Simulation summary

With r²SCAN+rVV10 on rescaled rev-vdW-DF2 geometries, we obtain for Ru substituting for one Si atom at a depth of 0.4 Å in Si-terminated TaSi2(10-12) (remark: the same calculation in rev-vdW-DF2 missed its lab check on pure metals) a substitutional energy of Ru at the Si site (μ_Ru and μ_Si from the pure solids) of 1.49 eV and an energy change on moving the impurity to this site from an equivalent site 4.2 Å below the surface of -0.27 eV.
With r2SCAN, we obtain for Nb on Ru's site in amorphous Ru50Ta50 (mean over sites) (remark: not checked against measurements; a learned potential made the glass; only 2 sites gave a value) an E_sub with μ_Nb and μ_Ru set to the bulk elements of 0.58 eV.
Calculations on the Br_Al defect 2.1 Å beneath the Al/Ni-terminated (110) surface of NiAl with r²SCAN+rVV10 on rescaled rev-vdW-DF2 geometries (remark: the same calculation in rev-vdW-DF2 missed its lab check on pure metals) yield a Br_Al defect formation energy with chemical potentials fixed by gas-phase HBr minus ½ H2 for Br and the elemental solid for Al of 4.83 eV and an energy change on moving the impurity to this site from an equivalent site 4.2 Å below the surface of -0.12 eV.
Calculations on a single nitrogen atom substituted into the iridium lattice 4.4 Å beneath the (111) face (N moves off-site on relaxation) with r²SCAN+rVV10 on rescaled rev-vdW-DF2 geometries (remark: the same calculation in rev-vdW-DF2 missed its lab check on pure metals) yield a reaction energy of N-for-Ir substitution by NH3 gas, with 3/2 H2(g) and solid Ir as by-products of 4.71 eV.
Calculations on F substituting for one Sc atom at a depth of 2.6 Å in Sc-terminated ScSi(010) (axes c < a < b, F relaxes off the site) with rev-vdW-DF2 (remark: this method missed its lab check on pure metals) yield a F_Sc defect formation energy with chemical potentials fixed by gas-phase HF minus ½ H2 for F and the elemental solid for Sc of 2.30 eV and an energy change on moving the impurity to this site from an equivalent site 4.8 Å below the surface of -0.07 eV.
With r²SCAN+rVV10 on rescaled rev-vdW-DF2 geometries, we obtain for B in place of one Ta atom 0.9 Å below the N-terminated ε-TaN(10-11) surface (B relaxes off the site) (remark: the same calculation in rev-vdW-DF2 missed its lab check on pure metals) a reaction energy of B-for-Ta substitution by BH3 gas, with 3/2 H2(g) and solid Ta as by-products of 1.21 eV and an energy change on moving the impurity to this site from an equivalent site 3.3 Å below the surface of -1.76 eV.
Calculations on Mg in place of one W atom 1.5 Å below the W(100) surface with r²SCAN+rVV10 on rescaled rev-vdW-DF2 geometries (remark: the same calculation in rev-vdW-DF2 missed its lab check on pure metals) yield a substitutional energy of Mg at the W site (μ_Mg and μ_W from the pure solids) of 1.60 eV and an energy change on moving the impurity to this site from an equivalent site 4.6 Å below the surface of -0.17 eV.
With r²SCAN+rVV10 on rescaled rev-vdW-DF2 geometries, we obtain for Sn substituting for one Si atom at a depth of 2.7 Å in Si-terminated IrSi(011) (indexed with b < a < c) (remark: the same calculation in rev-vdW-DF2 missed its lab check on pure metals) an impurity formation energy E_form for Sn in place of Si, relative to the elemental solids α-Sn and Si of 1.52 eV.
With BEEF-vdW on rescaled rev-vdW-DF2 geometries, we obtain for Al_Ti in C49-TiSi2(021) (Si termination, site depth 1.0 Å) (axes a < c < b, Al relaxes off the site) (remark: the same calculation in rev-vdW-DF2 missed its lab check on pure metals; the real surface would probably be partly covered by its own adatoms) a substitutional energy of Al at the Ti site (μ_Al and μ_Ti from the pure solids) of 2.14 eV.
With r²SCAN+rVV10 on rescaled rev-vdW-DF2 geometries, we obtain for Ag in place of one Co atom in the top plane of the ferromagnetic Co(0001) surface (remark: the same calculation in rev-vdW-DF2 missed its lab check on pure metals) an incorporation energy of Ag in place of Co with respect to crystalline Ag and ferromagnetic crystalline Co of 0.48 eV and an energy change on moving the impurity to this site from an equivalent site 4.0 Å below the surface of -1.25 eV.
With RPBE on rescaled rev-vdW-DF2 geometries, we obtain for one Ti atom filling a single Sc vacancy 4.9 Å beneath the Al/Sc-terminated (111) facet of Al3Sc (remark: the same calculation in rev-vdW-DF2 missed its lab check on pure metals) a substitutional energy of Ti at the Sc site (μ_Ti and μ_Sc from the pure solids) of 0.25 eV.
Calculations on Mo_Ta in a-Ru50Ta50 (averaged over sites) with RPBE on r²SCAN geometries (remark: not checked against measurements; a learned potential made the glass; only 2 sites gave a value) yield an E_sub with μ_Mo and μ_Ta set to the bulk elements of 0.50 eV.
With RPBE on rescaled rev-vdW-DF2 geometries, we obtain for one Ga atom in Mo(110) (substitutional site, top surface layer) (remark: the same calculation in rev-vdW-DF2 missed its lab check on pure metals) a reaction energy of Ga-for-Mo substitution by GaH3 gas, with 3/2 H2(g) and solid Mo as by-products of -2.40 eV and an energy change on moving the impurity to this site from an equivalent site 4.4 Å below the surface of -1.19 eV.
Calculations on Ru/Si-terminated CsCl-type RuSi(110) with one Ru atom replaced by Mo at a depth of 4.2 Å with r²SCAN+rVV10 on rescaled rev-vdW-DF2 geometries (remark: the same calculation in rev-vdW-DF2 missed its lab check on pure metals) yield a substitutional energy of Mo at the Ru site (μ_Mo and μ_Ru from the pure solids) of 1.28 eV.
Calculations on N in place of one Ru atom 4.2 Å below the Ru(0001) surface (N relaxes off the site) with RPBE on rescaled rev-vdW-DF2 geometries (remark: the same calculation in rev-vdW-DF2 missed its lab check on pure metals) yield a reaction energy of N-for-Ru substitution by NH3 gas, with 3/2 H2(g) and solid Ru as by-products of 4.33 eV.
Calculations on one As atom filling a single Si vacancy 1.6 Å beneath the Ni/Si-terminated (010) facet of NiSi (indexed with b < a < c) with RPBE on rescaled rev-vdW-DF2 geometries (remark: the same calculation in rev-vdW-DF2 missed its lab check on pure metals; metastable, as a structure with a displaced host atom lies lower) yield a reaction energy of As-for-Si substitution by AsH3 gas, with 3/2 H2(g) and solid Si as by-products of 0.35 eV and an energy change on moving the impurity to this site from an equivalent site 5.0 Å below the surface of -0.01 eV.
With rev-vdW-DF2, we obtain for a single Hf-for-Nb substitution 4.1 Å under the terminating Si plane of NbSi2(10-12) (remark: this method missed its lab check on pure metals) a substitutional energy of Hf at the Nb site (μ_Hf and μ_Nb from the pure solids) of 0.23 eV.
With BEEF-vdW on rescaled rev-vdW-DF2 geometries, we obtain for the Ti_Rh substitutional defect in the outermost plane of the stepped Rh(211) facet (remark: the same calculation in rev-vdW-DF2 missed its lab check on pure metals) a substitutional energy of Ti at the Rh site (μ_Ti and μ_Rh from the pure solids) of -1.97 eV and an energy change on moving the impurity to this site from an equivalent site 4.5 Å below the surface of 0.24 eV.
Calculations on one Ge atom filling a single Si vacancy 3.8 Å beneath the Co/Si-terminated (110) facet of CoSi2 with rev-vdW-DF2 (remark: this method missed its lab check on pure metals) yield a substitutional energy of Ge at the Si site (μ_Ge and μ_Si from the pure solids) of 0.69 eV.
Calculations on substitutional O at the W site 3.1 Å below the Si-terminated (112) surface of tetragonal WSi2 (O moves off-site on relaxation) with RPBE on rescaled rev-vdW-DF2 geometries (remark: the same calculation in rev-vdW-DF2 missed its lab check on pure metals) yield an E_f(O_W) referenced to H2O(g) − H2(g) and solid W of 2.83 eV and an energy change on moving the impurity to this site from an equivalent site 5.1 Å below the surface of -0.78 eV.
With r²SCAN+rVV10 on rescaled rev-vdW-DF2 geometries, we obtain for Cl substituting for one Si atom at a depth of 5.3 Å in Si-terminated ZrSi2(021) (axes c < a < b) (remark: the same calculation in rev-vdW-DF2 missed its lab check on pure metals) a Cl_Si defect formation energy with chemical potentials fixed by gas-phase HCl minus ½ H2 for Cl and the elemental solid for Si of 1.76 eV.
With r²SCAN+rVV10 on rescaled rev-vdW-DF2 geometries, we obtain for Sn in place of one Pd atom 2.3 Å below the Pd(111) surface (remark: the same calculation in rev-vdW-DF2 missed its lab check on pure metals) an impurity formation energy E_form for Sn in place of Pd, relative to the elemental solids α-Sn and Pd of -2.53 eV and an energy change on moving the impurity to this site from an equivalent site 4.5 Å below the surface of -0.15 eV.
Calculations on Ge in place of one Al atom in the top plane of the Al/Ru-terminated RuAl(110) surface with BEEF-vdW on rescaled rev-vdW-DF2 geometries (remark: the same calculation in rev-vdW-DF2 missed its lab check on pure metals) yield a substitutional energy of Ge at the Al site (μ_Ge and μ_Al from the pure solids) of -0.02 eV and an energy change on moving the impurity to this site from an equivalent site 4.2 Å below the surface of -0.60 eV.
With BEEF-vdW on rescaled rev-vdW-DF2 geometries, we obtain for one Ge atom filling a single Ir vacancy 2.3 Å beneath the Al/Ir-terminated (110) facet of IrAl (remark: the same calculation in rev-vdW-DF2 missed its lab check on pure metals) a substitutional energy of Ge at the Ir site (μ_Ge and μ_Ir from the pure solids) of 2.50 eV and an energy change on moving the impurity to this site from an equivalent site 4.4 Å below the surface of -0.86 eV.